Computed values

Formula & Space group & Theory & Result \\
\hline
Np$_{3}$AgK$_{4}$O$_{12}$ & Im$\bar{3}$m & r2SCAN & net magnetization 0.00 Bohr magnetons per atom \\
Bi$_{2}$MoTi$_{5}$ & I4/mmm & r2SCAN & interband contribution to ε$_{2}$ at 3 eV 21; interband contribution to ε$_{2}$ at 5 eV 11 \\
Sn2(SO4)3 & R-3 & r2SCAN & electron effective mass 4.50 mₑ \\
TlAu$_{3}$Cs$_{4}$ & Pmm2 & r2SCAN & DOS(E$_{F}$) 0.38 per eV per atom \\
MnCr$_{2}$GeN & I4/mcm & r2SCAN & ρλ figure of merit along the worst transport axis 15.4 ×10⁻¹⁶ Ω m²; spin polarization of the current 8 % \\
PbCs & I4$_{1}$/acd & r2SCAN & incompressibility 11 GPa \\
MoHf$_{2}$Ba$_{3}$O$_{9}$ & C2/m & r2SCAN+U & band gap pressure coefficient -9.4 meV/GPa; computed slope of E$_{g}$ versus the natural logarithm of volume 1.61 eV; computed derivative of the smallest direct gap with respect to ln V 1.58 eV; log-log slope of magnetic moment versus volume 0.31; bulk modulus B 171 GPa \\
C$_{6}$H$_{16}$Cl$_{2}$P$_{2}$Sn & P$\bar{1}$ & r2SCAN+rVV10 & principal EFG component V$_{zz}$ at the Sn site -22.4 ×10²¹ V/m²; electric field gradient asymmetry η at the tin nucleus 0.52 \\
Mg$_{8}$Sc & I4/mmm & r2SCAN & Fermi-level DOS projected onto Sc 3d orbitals (per eV per Sc atom) 1.45 \\
C$_{10}$H$_{14}$ClN$_{5}$O$_{4}$ & P2$_{1}$/m & r2SCAN+rVV10 & hull distance 163 meV atom⁻¹; cohesive energy 4.71 eV per atom; density 1.64 g/cm³ \\
PdMgY$_{2}$O$_{6}$ & P2$_{1}$/c & r2SCAN & hull distance 10 meV atom⁻¹; cohesive energy 5.84 eV per atom; density 5.90 g/cm³ \\
K3La2AcS6 & C2/m & r2SCAN+rVV10 & La–S nearest-neighbor distance 2.92 Å; Ac–S nearest-neighbor distance 2.98 Å; K–S nearest-neighbor distance 3.20 Å \\
C32H28Cl4CuN6O2 & P-1 & r2SCAN+rVV10 & net magnetization 0.01 Bohr magnetons per atom \\
AlMgY$_{3}$S$_{7}$ & P6$_{3}$ & r2SCAN shifted to the HSE06 gap & long-wavelength refractive index 2.43; high-frequency dielectric constant 5.89; real refractive index (589 nm) 2.54; static electronic birefringence 0.001; optical birefringence at 589 nm 0.003; V$_{d}$ 17 \\
Ba2Au3Zn6 & P-62m & r2SCAN & N(E$_{F}$) including spin-orbit coupling 0.46 per eV per atom \\
ScPbCsF$_{6}$ & P312 & r2SCAN & 5p orbital population per Cs atom (occupied states) 6.0; Cs 5p-band center vs. VBM (occupied states) -5.30 eV; 6s orbital population per Pb atom (occupied states) 1.9; Pb 6s-band center vs. VBM (occupied states) -4.20 eV; 6p orbital population per Pb atom (occupied states) 0.6; Pb 6p-band center vs. VBM (occupied states) -3.09 eV \\
Pd$_{12}$Fe$_{3}$W & P4/mmm & r2SCAN & net magnetization 0.00 Bohr magnetons per atom \\
Ga$_{2}$CoO$_{4}$ & Imma & r2SCAN+U & incompressibility 205 GPa \\
Cu$_{2}$Ir$_{2}$Ca$_{3}$Si$_{4}$ & Immm & r2SCAN & average QTAIM atomic volume of Ca 13.3 Å3; average QTAIM atomic volume of Ir 22.8 Å3; average QTAIM atomic volume of Cu 20.1 Å3; average QTAIM atomic volume of Si 18.7 Å3 \\
NiV$_{2}$B$_{2}$ & P4/mbm & r2SCAN & Fermi-level DOS projected onto V 3d orbitals (per eV per V atom) 1.23; Fermi-level DOS projected onto Ni 3d orbitals (per eV per Ni atom) 0.83; Fermi-level DOS projected onto B 2p orbitals (per eV per B atom) 0.096 \\
Pd2ZrAl & R-3m & r2SCAN & Pd–Al nearest-neighbor distance 2.70 Å; Pd–Zr nearest-neighbor distance 2.75 Å \\
NiTeF2 & R-3m & r2SCAN+U+rVV10 & N(E$_{F}$) including spin-orbit coupling 0.25 per eV per atom \\
Sr4Cu3Ag & Pmm2 & r2SCAN & stiffness coefficient c$_{11}$ 55.6 GPa; stiffness coefficient c$_{12}$ 22.3 GPa; stiffness coefficient c$_{13}$ 21.6 GPa; stiffness coefficient c$_{22}$ 47.8 GPa; stiffness coefficient c$_{23}$ 21.6 GPa; stiffness coefficient c$_{33}$ 35.1 GPa \\
In$_{2}$ScS$_{4}$ & Imma & r2SCAN & optical dielectric constant (real part, 633 nm) 3.4; dielectric loss factor ε″ at 633 nm wavelength 1.8 \\